| Formula | Symmetry | Case | Method | Remark | Result | expt. |
|---|---|---|---|---|---|---|
| tetragonal LiAgCrO4 | I-4, No. 82 | - | r2SCAN | - | atomic volume 15 Å³/atom | - |
| SrMoO4 | I41/a | at 16 GPa | LDA | doubtful | electron effective mass 3.25 mₑ | - |
| orthorhombic Fe2PdAl2B2 | Cmmm, No. 65 | - | HISS | - | net magnetic moment μ 0.6 Bohr magnetons per atom | - |
| Ta4ZnGaC2 | P-6m2 | - | PET-OMAD-S (machine-learned potential) | - | formation energy -0.5 eV per atom | - |
| orthorhombic MgLuCu2 | Cmcm, No. 63 | - | HSE06 | - | DOS within ~0.2 eV of EF 0.438 states/eV per atom; relative energy vs. the Fm-3m polymorph 43.99 meV/atom | - |
| tetragonal RhAuCd2In2 | P4/mmm, No. 123 | - | OFR2 | doubtful: it includes the strain energy of another functional's geometry | formation energy -0.2 eV per atom | - |
| Ni2GeO4 | Fd-3m | - | DD-r²SCANH | - | largest atomic spin magnetic moment 1.717 Bohr magnetons; median energy of optical transitions 10.23 eV | ordered moment 2.2 μB (spinel, for Ni, neutron diffraction) |
| tetragonal HfZr4MoSi4 | P4/m, No. 83 | on the lattice of HfTi4MoSi4 | BEEF-vdW | - | DOS within ~0.2 eV of EF 0.360 states/eV per atom | - |